Calculated properties

Task: estimate the r2SCAN meta-GGA result for a (0 1 3)-oriented surface of Al2 Ti1 in Immm.
Answer: specific surface energy 0.92 J m-2

Task: estimate the r2SCAN meta-GGA result for Cu2 Hf1 Sb4 Sn8 Zr1 in I4/mmm.
Answer: density 7.71 g/cm3, cohesion energy 3.50 eV atom⁻¹ and total DOS at the Fermi energy 0.497 per eV per atom

Task: estimate the TASK result for orthorhombic perovskite LaInO$_3$.
Answer: calculated smallest vertical gap minus fundamental gap at the TASK level 0.00 eV

Q: What does HSE06 hybrid DFT give for Cs1 Ge2 Na1 O5 in P2$_1$/c?
A: The magnetization M is 0.00 μB/atom.

Q: What does r2SCAN meta-GGA give for Ni1 Y2 in P3m1?
A: The modulus of rigidity is 15 GPa and the Young's modulus is 40 GPa.

Task: estimate the r2SCAN meta-GGA result for the (21-31) surface of Mg3Pt5B in P63/mcm.
Answer: specific surface energy 1.10 J m-2

Q: What does r2SCAN meta-GGA give for Al3 N8 Ta1 W3 in P6$_3$/mmc?
A: The cell volume per atom is 9.6 Å^3/atom.

Task: estimate the DFT (PBEsol) result for Cd3 Ga3 O14 Sb1 Si2 in P321.
Answer: E$_{form}$ -1.89 eV atom⁻¹

Q: What does r2SCAN meta-GGA give for HgZrO3 in Pnma?
A: The E$_b$ (hydrogenic donor) is 1.43 meV, the effective donor Bohr radius a$_D$ is 76.2 Å and the static dielectric constant for point-charge screening is 66.7.

Q: What does r2SCAN+rVV10 give for Mg2 O4 Si1 in Fd$\bar{3}$m?
A: The magnetization M is 0.00 μB/atom.

Task: estimate the r2SCAN meta-GGA result for a (0 1 0)-oriented surface of Fe1 O4 Ta1 in P2/c.
Answer: VBM depth below vacuum 6.92 eV

Q: What does r2SCAN+rVV10 give for Hg8 Mg2 S9 Se1 in P$\bar{4}$?
A: The modulus of rigidity is 14 GPa and the Young's modulus is 40 GPa.

Q: What does r2SCAN meta-GGA give for Ni4GeAs in P21/m?
A: The density is 8.73 g/cm3, the decomposition energy (negative if stable) is 57 meV per atom, the cohesion energy is 4.44 eV atom⁻¹ and the total DOS at the Fermi energy is 0.47 per eV per atom.

Task: estimate the r2SCAN meta-GGA result for Ni1 O4 V2 in Imma.
Answer: cell volume per atom 10.4 Å^3/atom

Task: estimate the r2SCAN meta-GGA result for Cs1 Cu1 P2 S6 in I4/mcm (spin-restricted).
Answer: calculated bandgap 1.18 eV

Q: What does r2SCAN meta-GGA give for neutral v$_\text{O}$ in O5 Te1 Ti1 in P2$_1$/c (oxygen chemical potential at its upper limit)?
A: The E$_f$ is 1.07 eV.

Q: What does HSE06 hybrid DFT give for Gd2 O10 Th2 U1 in Immm?
A: The calculated bandgap is 3.03 eV.

Q: What does r2SCAN meta-GGA give for a (1 0 1)-oriented surface of β-UO$_2$(SO$_4$) in P2$_1$/c?
A: The specific surface energy is 0.02 J m-2.

Task: estimate the r2SCAN+rVV10 result for In1 Sc1 Se3 in Cmc2$_1$.
Answer: static dielectric constant for point-charge screening 12.7

Q: What does r2SCAN meta-GGA give for a (0001)-oriented surface of As1 Hf4 N4 Te1 in P$\bar{3}$m1?
A: The workfunction is 5.36 eV.

Task: estimate the r2SCAN meta-GGA result for Ca3Mg5S8 in R-3m.
Answer: calculated minimum direct band gap 3.12 eV

Q: What does r2SCAN meta-GGA give for Cd4 Ge2 Li2 Mg11 Te18 in C222?
A: The cell volume per atom is 33.7 Å^3/atom.

Q: What does r2SCAN meta-GGA give for Ag7 Au11 In2 in Pmm2?
A: The E$_{form}$ is -0.11 eV atom⁻¹.

Task: estimate the DFT (PBEsol) result for Cu1 La5 Sb3 in P6$_3$/mcm.
Answer: incompressibility 63 GPa